Simulation summary

| formula | symmetry | method | result |
|---|---|---|---|
| RbGdAgTe3 | No. 63 | r2SCAN+rVV10 | average partial charge on rubidium by Bader partitioning 0.79 e; average partial charge on silver by Bader partitioning 0.00 e; average partial charge on gadolinium by Bader partitioning 1.72 e; average partial charge on tellurium by Bader partitioning -0.84 e |
| CaYAg6 | No. 12 | r2SCAN meta-GGA | average partial charge on calcium by Bader partitioning 1.38 e; average partial charge on yttrium by Bader partitioning 1.70 e; average partial charge on silver by Bader partitioning -0.51 e |
| Sc2MgGa9 | P4/mmm | r2SCAN meta-GGA | average partial charge on scandium by Bader partitioning 1.42 e; average partial charge on magnesium by Bader partitioning 1.60 e; average partial charge on gallium by Bader partitioning -0.49 e |
| Sr2Ni8P | Amm2 | r2SCAN meta-GGA | average partial charge on strontium by Bader partitioning 1.30 e; average partial charge on nickel by Bader partitioning -0.23 e; average partial charge on phosphorus by Bader partitioning -0.74 e |
| ordered Ta0.875Nb0.125 | No. 139 | r2SCAN meta-GGA | average partial charge on tantalum by Bader partitioning -0.03 e; average partial charge on niobium by Bader partitioning 0.18 e |
| LiTa2SbO8 | Cmmm | r2SCAN meta-GGA | average partial charge on lithium by Bader partitioning 0.91 e; average partial charge on tantalum by Bader partitioning 3.04 e; average partial charge on antimony by Bader partitioning 3.15 e; average partial charge on oxygen by Bader partitioning -1.27 e |
| Zr2PTe | No. 194 | r2SCAN meta-GGA | average partial charge on zirconium by Bader partitioning 1.57 e; average partial charge on phosphorus by Bader partitioning -1.97 e; average partial charge on tellurium by Bader partitioning -1.18 e |
| Ca2Hf7O16 | R-3 | r2SCAN meta-GGA | average partial charge on calcium by Bader partitioning 1.63 e; average partial charge on hafnium by Bader partitioning 2.72 e; average partial charge on oxygen by Bader partitioning -1.39 e |